Crystal & Space group & Functional & Result \\
\hline
Y$_{4}$Te$_{3}$Se$_{4}$ & No. 12 & r²SCAN+rVV10 & effective mass of electrons in the [10$\bar{1}$] direction 0.24 m0; electron mass parallel to the b-axis 2.7 m0; effective mass of electrons in the [101] direction 4.1 m0 \\
PdCrF$_{6}$ & No. 2 & r²SCAN+U & electron effective mass at 19° from the c axis 15 m0 \\
monoclinic gallium sesquisulfide & No. 9 & r2SCAN & conduction-band effective mass at 20° from the normal to the (001) plane 0.23 m0; electron effective mass at 20° from the a axis 0.31 m0; electron mass parallel to the b-axis 0.37 m0 \\
CdInSbTe & R3m & r²SCAN+rVV10 & electron effective mass in the ab plane 0.043 m0; electron effective mass along c 0.065 m0 \\
pyroxene LiGe$_{2}$VO$_{6}$ & - & r²SCAN+U & electron mass parallel to the b-axis 16 m0; electron effective mass m$_{e}$* at 2° to [10$\bar{1}$] 26 m0 \\
Sr2YCu2CoO7 & Fmmm & r²SCAN+U & electron effective mass along a 0.67 m0; electron mass parallel to the b-axis 0.73 m0 \\
RbLi2Ga2(BO3)3 & P2/c & r2SCAN & electron effective mass m$_{e}$* at 26° to [10$\bar{1}$] 0.50 m0; electron effective mass m$_{e}$* at 12° to [101] 0.54 m0; electron mass parallel to the b-axis 0.56 m0 \\
Sb$_{2}$Se$_{2}$BrCl & No. 156 & r²SCAN+rVV10 & electron effective mass in the ab plane 0.25 m0; electron effective mass along c 1.6 m0 \\